First-principles data

ordered Mg0.75Zn0.25O [Cmmm], Mg-site Al (AlMg) (site 1 of 2), 1 out of 18 | GGA-PBEsol | a-axis lattice constant 5.991 Å | b-axis length 8.487 Å | c 3.001 Å | avg. dopant–NN distance (6 neighbors) 1.982 Å | per-atom volume change ΔV/V0 0.987 %
Mg3SbAsP4 [P-43m] | PET-MAD-S 1.6 (machine-learned potential) | atomic volume 23.7 Å³/atom
bismuth selenoiodide (BiSeI) [Pnma], (010) face, film 4.2 angstroms in thickness | LDA | surface energy σ 0.33 J m-2
tungsten disulphide (WS2), nanosheet | HSE | electron affinity (EA) 3.80 eV
Al2 Ga1 N4 Y1 (010) [C2/m], film 7.7 angstroms in thickness | r²SCAN (remark: doubtful: the cells may differ in a second way, such as a distortion that only some of them made, so their differences needn't come from the stated change) | ionization potential (IP) 4.22 eV
ordered In0.5Ga0.5As0.5Sb0.5 (100) [Pmm2], film 19.7 angstroms in thickness | PET-MAD-S 1.6 (machine-learned potential) | surface energy σ 0.47 J m-2
S3 Sb2 Y4 [P-6m2] | SevenNet-l3i5 (machine-learned potential) | bulk modulus K 56 GPa
Pt1 Ru1 (11-20) [P-6m2], film 9.6 angstroms in thickness | GGA-PBEsol | workfunction 5.01 eV